Simulation summary

According to DFT-PBEsol, hexagonal Mn$_{2}$NAs (space group P$\bar{6}$m2, no. 187) has a D$_{calc}$ of 7.963 g/cm³, a mean nearest-neighbour distance of 2.119 Å, a unit cell dimension a of 2.819 Å, a unit-cell parameter c of 6.026 Å and an average distance from the N site to its 6 nearest neighbors of 2.006 Å.